Calculated properties

α-cristobalite SiO₂(101) slab bearing 4.9 single silanols (≡Si-OH) per square nanometer of surface, band of the bend of CH bonded to two C and Hf (mixed with the C-C stretch of CH bonded to two C and Hf; the highest in wavenumber of 5 such; 2 modes per cell) at the reacting site before the step O-Hf(C5H5)(OH)2* + H2O → O-Hf(OH)3* + CpH (earlier: HfCp(NMe2)3 binds at O-H and loses NMe2 as HNMe2, then H2O replaces the grafted group's NMe2 with OH, releasing HNMe2 (twice)), 1.6 nm² per periodic cell by rev-vdW-DF2 (remark: not checked against measurements) => IR intensity per cell with the field normal to the surface 1.0 km/mol